Within r²SCAN, MnCu3 (I4/mmm, tetragonal) is found to have a Mn 3d projected DOS at the Fermi level (states/eV per Mn atom) of 0.30 and a Cu 3d projected DOS at the Fermi level (states/eV per Cu atom) of 0.083. Cu2AgAu8 (Cmmm, orthorhombic) was studied in r²SCAN, where its Cu 3d projected DOS at the Fermi level (states/eV per Cu atom) equals 0.10, its Ag 4d projected DOS at the Fermi level (states/eV per Ag atom) equals 0.049 and its Au 5d projected DOS at the Fermi level (states/eV per Au atom) equals 0.067. Within r²SCAN, Ti4Sn2N (Pbam, orthorhombic) is found to have a Ti 3d projected DOS at the Fermi level (states/eV per Ti atom) of 1.29, a Sn 5s projected DOS at the Fermi level (states/eV per Sn atom) of 0.023, a Sn 5p projected DOS at the Fermi level (states/eV per Sn atom) of 0.14 and a N 2p projected DOS at the Fermi level (states/eV per N atom) of 0.033. Ca3Ag3P (Cmcm) was studied in r²SCAN, where its Ca 3d projected DOS at the Fermi level (states/eV per Ca atom) equals 0.25, its Ag 4d projected DOS at the Fermi level (states/eV per Ag atom) equals 0.024 and its P 3p projected DOS at the Fermi level (states/eV per P atom) equals 0.12. Within r²SCAN, Sr2Pt3In4 (P-62m) is found to have a Sr 4d projected DOS at the Fermi level (states/eV per Sr atom) of 0.35, a Pt 5d projected DOS at the Fermi level (states/eV per Pt atom) of 0.21, an In 5s projected DOS at the Fermi level (states/eV per In atom) of 0.057 and an In 5p projected DOS at the Fermi level (states/eV per In atom) of 0.46. Sr2Pt4ZnSb3 (P-4m2) was studied in r²SCAN, where its Sr 4d projected DOS at the Fermi level (states/eV per Sr atom) equals 0.37, its Pt 5d projected DOS at the Fermi level (states/eV per Pt atom) equals 0.29, its Zn 3d projected DOS at the Fermi level (states/eV per Zn atom) equals 0.006, its Sb 5s projected DOS at the Fermi level (states/eV per Sb atom) equals 0.038 and its Sb 5p projected DOS at the Fermi level (states/eV per Sb atom) equals 0.40. Within r²SCAN, YMnNiC2 (I-4m2, tetragonal) is found to have an Y 4d projected DOS at the Fermi level (states/eV per Y atom) of 0.58, a Mn 3d projected DOS at the Fermi level (states/eV per Mn atom) of 0.87, a Ni 3d projected DOS at the Fermi level (states/eV per Ni atom) of 0.24 and a C 2p projected DOS at the Fermi level (states/eV per C atom) of 0.15. pyrite-type SiP2 (Pa-3) was studied in r²SCAN, where its Si 3p projected DOS at the Fermi level (states/eV per Si atom) equals 0.013 and its P 3p projected DOS at the Fermi level (states/eV per P atom) equals 0.13. AgCuGe2Te4 (Fmm2, orthorhombic) was studied in r²SCAN+rVV10, where its Ag 4d projected DOS at the Fermi level (states/eV per Ag atom) equals 0.058, its Cu 3d projected DOS at the Fermi level (states/eV per Cu atom) equals 0.15, its Ge 4s projected DOS at the Fermi level (states/eV per Ge atom) equals 0.092, its Ge 4p projected DOS at the Fermi level (states/eV per Ge atom) equals 0.14, its Te 5s projected DOS at the Fermi level (states/eV per Te atom) equals 0.016 and its Te 5p projected DOS at the Fermi level (states/eV per Te atom) equals 0.26. SrFeRhGe2 (I-4m2, tetragonal) was studied in r²SCAN, where its Sr 4d projected DOS at the Fermi level (states/eV per Sr atom) equals 0.20, its Fe 3d projected DOS at the Fermi level (states/eV per Fe atom) equals 0.78, its Rh 4d projected DOS at the Fermi level (states/eV per Rh atom) equals 0.40, its Ge 4s projected DOS at the Fermi level (states/eV per Ge atom) equals 0.024 and its Ge 4p projected DOS at the Fermi level (states/eV per Ge atom) equals 0.21. Within r²SCAN, Mg6In5Ge (P2/m, monoclinic) is found to have an In 5s projected DOS at the Fermi level (states/eV per In atom) of 0.097, an In 5p projected DOS at the Fermi level (states/eV per In atom) of 0.41, a Ge 4s projected DOS at the Fermi level (states/eV per Ge atom) of 0.068 and a Ge 4p projected DOS at the Fermi level (states/eV per Ge atom) of 0.38. RhCu5 (C2/m, monoclinic) was studied in r²SCAN, where its Rh 4d projected DOS at the Fermi level (states/eV per Rh atom) equals 0.88 and its Cu 3d projected DOS at the Fermi level (states/eV per Cu atom) equals 0.15. Within r²SCAN, HfCu2Zn (Fm-3m, cubic) is found to have a Hf 5d projected DOS at the Fermi level (states/eV per Hf atom) of 0.74, a Cu 3d projected DOS at the Fermi level (states/eV per Cu atom) of 0.094 and a Zn 3d projected DOS at the Fermi level (states/eV per Zn atom) of 0.012. SmZn2Al2 (I4/mmm) was studied in r²SCAN, where its Sm 5d projected DOS at the Fermi level (states/eV per Sm atom) equals 0.63, its Zn 3d projected DOS at the Fermi level (states/eV per Zn atom) equals 0.011 and its Al 3p projected DOS at the Fermi level (states/eV per Al atom) equals 0.19. Within r²SCAN, Ta3SnC2 (P6_3/mmc, hexagonal) is found to have a Ta 5d projected DOS at the Fermi level (states/eV per Ta atom) of 0.54, a Sn 5s projected DOS at the Fermi level (states/eV per Sn atom) of 0.081, a Sn 5p projected DOS at the Fermi level (states/eV per Sn atom) of 0.19 and a C 2p projected DOS at the Fermi level (states/eV per C atom) of 0.094. Sc6ZnIn5 (Cmmm) was studied in r²SCAN, where its Sc 3d projected DOS at the Fermi level (states/eV per Sc atom) equals 0.73, its Zn 3d projected DOS at the Fermi level (states/eV per Zn atom) equals 0.009, its In 5s projected DOS at the Fermi level (states/eV per In atom) equals 0.017 and its In 5p projected DOS at the Fermi level (states/eV per In atom) equals 0.19. Within r²SCAN, Mg2PtGe (P6_3/mmc, hexagonal) is found to have a Pt 5d projected DOS at the Fermi level (states/eV per Pt atom) of 0.11, a Ge 4s projected DOS at the Fermi level (states/eV per Ge atom) of 0.023 and a Ge 4p projected DOS at the Fermi level (states/eV per Ge atom) of 0.32. Within r²SCAN, LaScSe2 (R3m, rhombohedral) is found to have a La 5d projected DOS at the Fermi level (states/eV per La atom) of 0.49, a La 4f projected DOS at the Fermi level (states/eV per La atom) of 0.12, a Sc 3d projected DOS at the Fermi level (states/eV per Sc atom) of 0.59 and a Se 4p projected DOS at the Fermi level (states/eV per Se atom) of 0.028. Ba2PdZn5 (Cmcm, orthorhombic) was studied in r²SCAN, where its Ba 5d projected DOS at the Fermi level (states/eV per Ba atom) equals 0.68, its Pd 4d projected DOS at the Fermi level (states/eV per Pd atom) equals 0.12 and its Zn 3d projected DOS at the Fermi level (states/eV per Zn atom) equals 0.004. Within r²SCAN, TiVMnFe (F-43m, cubic) is found to have a Ti 3d projected DOS at the Fermi level (states/eV per Ti atom) of 0.55, a V 3d projected DOS at the Fermi level (states/eV per V atom) of 0.43, a Mn 3d projected DOS at the Fermi level (states/eV per Mn atom) of 0.55 and a Fe 3d projected DOS at the Fermi level (states/eV per Fe atom) of 0.36. Within r²SCAN, Ti5Ta (Cm, monoclinic) is found to have a Ti 3d projected DOS at the Fermi level (states/eV per Ti atom) of 0.92 and a Ta 5d projected DOS at the Fermi level (states/eV per Ta atom) of 0.65. Within r²SCAN, Nb2CuC (P63/mmc) is found to have a Nb 4d projected DOS at the Fermi level (states/eV per Nb atom) of 0.92, a Cu 3d projected DOS at the Fermi level (states/eV per Cu atom) of 0.24 and a C 2p projected DOS at the Fermi level (states/eV per C atom) of 0.12. Within r²SCAN, Sr5CaMg6 (Immm, orthorhombic) is found to have a Sr 4d projected DOS at the Fermi level (states/eV per Sr atom) of 1.06 and a Ca 3d projected DOS at the Fermi level (states/eV per Ca atom) of 0.74. Within r²SCAN, Ag3In (Pmm2) is found to have an Ag 4d projected DOS at the Fermi level (states/eV per Ag atom) of 0.041, an In 5s projected DOS at the Fermi level (states/eV per In atom) of 0.089 and an In 5p projected DOS at the Fermi level (states/eV per In atom) of 0.39.